Ta4InC2As (space group P-6m2), Si_As, 1/4 substitution; r2SCAN+SOC (remark: doubtful: it includes the strain energy of another functional's geometry); substitutional energy 0.3 eV
Sc2MnS4 (space group C2/m), N_S (4-fold site), 1/16 substitution; PBEsol+DMFT; largest long-lived d-shell local moment in the paramagnetic state 4.740 Bohr magnetons; max. d-shell μ_inst 4.769 Bohr magnetons
Pd4Ni5 (space group I4/mmm); GGA-PBEsol; net spin moment 0.5 Bohr magnetons per atom
Cd3HgS3Se(010) (space group Cm), 6.3 Å thick; LDA; VBM depth below vacuum 6.0 eV
TiTaO4 (space group P2/c), (010) surface, 16.9 Å film; GGA-PBEsol; electron work function 4.1 eV
Ti3NbC2N2(11-20) (space group R3m), 4.6 Å thick; PET-MAD-S 1.6 (machine-learned potential); specific surface energy 3.5 J m-2
YO2(010) (space group C2/m), 3.7 Å thick; LDA; EA 2.2 eV
ZrRuCoGa (space group F-43m), Vac_Ga[0], simulation box of 32 atoms; r2SCAN+SOC; N(E) within ~0.4 eV of E_F 0.462 states/eV per atom
Pd3AuBi6Sb2 (space group R-3), Zn substituting for Au, 1 in 4; r²SCAN; unit cell dimension a 9.434 Å; lattice parameter c 12.03 Å; average of the 6 shortest interatomic distances from the doping site 2.841 Å; change in average atomic volume -0.139 %
PbSnSe2 (space group Cmmm), (001) surface, 15.1 Å film; BEEF-vdW (remark: doubtful: it includes the strain energy of another functional's geometry); specific surface energy 0.2 J m-2
Zr3Pt3ZnAl2, (010) film, about 12 Å thick ({10-10} on the underlying hexagonal axes); GGA-PBEsol; unit cell dimension a 3.583 Å; b lattice parameter 7.130 Å; mean nearest-neighbour (NN) spacing 2.635 Å; thickness d from the bottommost to the topmost atom 10.51 Å
RhInBi (space group F-43m); r²SCAN; unit cell dimension a 6.491 Å
βII-Li2MnSiO4, Bi_Mn, 1/4 substitution; HSE; computed largest energy gap near the Fermi level 2.242 eV; computed energy separation between the highest filled and lowest empty states 1.835 eV; cell spin magnetic moment 16 Bohr magnetons; largest on-site spin moment 4.549 Bohr magnetons
OsRuRh8 (space group P2/m); SevenNet-0 (machine-learned potential); polycrystalline shear wave velocity 2.111 km s⁻¹; θ_D from the mean sound velocity 292.9 K
SrTiN2, (100) slab, thickness ~10 Å, Zr replacing the outermost Ti atoms; HSE; EA 1.2 eV
Li2NiO2(0001) (space group P-3m1), 9.9 Å thick; GGA-PBEsol; computed VBM–CBM gap 1.1 eV